Q: What does SCAN give for Ge substituting for Si (site 7 of 10) in Sn2Si5 [P1] (1 in 20)?
A: The average DOS within approximately ±0.4 eV of the Fermi level is 0.086 states/eV per atom.

Q: What does r2SCAN+rVV10 give for neutral antisite copper on the germanium sublattice in wurtzstannite Cu₂MnGeS₄ (periodic cell with 32 atoms)?
A: The net spin magnetization integrated over the cell is 17 Bohr magnetons and the largest local magnetic moment (spin contribution) is 4.194 Bohr magnetons.